TeSO4 [Ima2]; r2SCAN (remark: has imaginary modes); softest phonon mode frequency (negative if unstable): -48 cm^-1; frequency of the highest phonon mode: 1009 cm^-1; highest Γ-point LO phonon wavenumber: 1009 cm^-1
VAgSrO4 [P21/m]; r2SCAN (remark: has imaginary modes); softest phonon mode frequency (negative if unstable): -39 cm^-1; frequency of the highest phonon mode: 921 cm^-1; highest Γ-point LO phonon wavenumber: 921 cm^-1